* tetragonal AuInSe2 (I-42m, no. 121): a photovoltaic cell's simulation (drift-diffusion, with HSE06's gap and AMSET on r2SCAN's bands) cell efficiency under the laser at 520 nm 0.00 %
* monoclinic Bi3LaS6 (P21/m, no. 11): a photovoltaic cell's simulation (drift-diffusion, with HSE06's gap and AMSET on r2SCAN's bands) cell efficiency under the laser at 520 nm 29.1 %, fill factor under the laser at 520 nm 80 %, short-circuit current per watt under the laser at 520 nm 413 mA/W, open-circuit voltage under the laser at 520 nm 0.89 V
* monoclinic Li2S3Sn (C2/c, no. 15): a photovoltaic cell's simulation (drift-diffusion, with HSE06's gap and AMSET on r2SCAN's bands) cell efficiency under the laser at 520 nm 2.25 %, fill factor under the laser at 520 nm 57 %, short-circuit current per watt under the laser at 520 nm 26 mA/W, open-circuit voltage under the laser at 520 nm 1.55 V
* orthorhombic LiP3Si3 (Pbam, no. 55), light: 520, lifetime: 1, gap: HSE06, bands: semilocal: a photovoltaic cell's simulation (drift-diffusion, with HSE06's gap and AMSET on r2SCAN's bands) cell efficiency under the laser at 520 nm 34.7 %, open-circuit voltage under the laser at 520 nm 1.34 V, short-circuit current per watt under the laser at 520 nm 339 mA/W, fill factor under the laser at 520 nm 77 %